{"compound": "LaInN2", "space_group": "R-3m", "method": "hybrid DFT (HSE06)", "calculated band-gap energy [eV]": 1.95}